According to r²SCAN, K₂LiBO₃ (C2, no. 5) has a lattice vibrational free energy at 50 K of 77 meV atom⁻¹, a lattice vibrational free energy at 100 K of 75 meV atom⁻¹, a lattice vibrational free energy at 200 K of 63 meV atom⁻¹, a lattice vibrational free energy at 298 K of 44 meV atom⁻¹, a lattice vibrational free energy at 600 K of -48 meV atom⁻¹ and a lattice vibrational free energy at 1000 K of -223 meV atom⁻¹.
At the r²SCAN level, Ho₂Be₂SiO₇ (P4̄2₁m, no. 113) (600 K) shows a frequency at 50% cumulative lattice thermal conductivity of 56 1/cm and a frequency at 90% cumulative lattice thermal conductivity of 334 1/cm.
At the r2SCAN+U and HSE06 level, ZrWO₄ (I4₁/amd, no. 141) shows a low-frequency dielectric constant of 22.8.
According to r²SCAN, Zn₂AlCr₃Se₈ (R3̄m, no. 166) (300 K) has a κ_L of 11 W/m·K, a lattice thermal conductivity κ_pure of isotopically pure material of 12 W/m·K, a lattice contribution to the thermal conductivity with 100 nm grains of 5.3 W/m·K, a phonon thermal diffusivity of 6.2 mm²/s, a volumetric specific heat at constant volume of 1.84 MJ/(m³ K) and a specific-heat-weighted anharmonic phonon linewidth in percent of frequency of 0.82.
At the r²SCAN level, Ba₂LaTaO₆ (P2₁/c, no. 14) shows a mean atomic volume of 16.2 Å³ per atom.
According to r²SCAN, ordered In₀.₁₂₅Ga₀.₈₇₅N (Cm, no. 8) has a barrier height for polarisation switching, upper bound of 360 meV atom⁻¹, an intrinsic coercive field E_c (upper bound) of 134 MV/cm and an E_nonpolar − E_polar of 360 meV atom⁻¹.
According to r2SCAN+rVV10 and r2SCAN, Cu3TaTe3S (R3m) has a wavenumber ν̃ of the most intense IR line of 398 1/cm, a maximum IR mode intensity of 141 km/mol, a total intensity of the IR-active modes of 223 km/mol and a highest longitudinal-optic (LO) polar mode frequency of 403 1/cm.
According to r2SCAN+rVV10, ordered WTe₁.₅Se₀.₅ (Pm, no. 6) (600 K) has a median v_g (heat carriers, highest-κ direction) of 2.1 km s⁻¹ and a median phonon scattering time for heat-carrying modes in the direction of best heat conduction of 11 ps.
According to HSE06 with spin–orbit coupling, holes in CaSn5Se6 (C2/m) has an absolute Seebeck coefficient S(T = 600 K) at doping level N = 1e+18 cm⁻³ of 358 μV/K, an absolute Seebeck coefficient S(T = 600 K) at doping level N = 1e+19 cm⁻³ of 295 μV/K, an absolute Seebeck coefficient S(T = 600 K) at doping level N = 1e+20 cm⁻³ of 159 μV/K and an absolute Seebeck coefficient S(T = 600 K) at doping level N = 1e+21 cm⁻³ of 60 μV/K.
At the r2SCAN+rVV10 level, TlCl2 (I41/a) shows a root-mean-square displacement of thallium along the c axis at 298 K of 0.199 angstrom, a square root of the mean-square displacement (MSD) of Tl along an axis normal to c at 298 K of 0.201 angstrom, a root-mean-square displacement of chlorine along the c axis at 298 K of 0.208 angstrom and a square root of the mean-square displacement (MSD) of Cl along an axis normal to c at 298 K of 0.233 angstrom.
At the r²SCAN level, Ag2In2SiS6 (Cc) shows a constant-volume specific heat (Cv, 298 K) of 0.369 J/(g K).
According to r2SCAN with spin–orbit coupling, free holes in MgBeSe₂ (I4̄2d, no. 122) has a largest ratio of power factor to scattering time at 300 K of 9.2 ×10¹⁰ W/(m K² s), a largest ratio of power factor to scattering time at 600 K of 28 ×10¹⁰ W/(m K² s) and a largest ratio of power factor to scattering time at 900 K of 47 ×10¹⁰ W/(m K² s).